Calculated properties

Formula  Space group  Theory  44 component of the elastic stiffness tensor in Voigt notation [GPa]  55 component of the elastic stiffness tensor in Voigt notation [GPa]  66 component of the elastic stiffness tensor in Voigt notation [GPa]  15 component of the elastic stiffness tensor in Voigt notation [GPa]  25 component of the elastic stiffness tensor in Voigt notation [GPa]  35 component of the elastic stiffness tensor in Voigt notation [GPa]
NiCu3  C2/m  r2SCAN meta-GGA  93.0  73.5  47.6  13.9  27.0  -40.3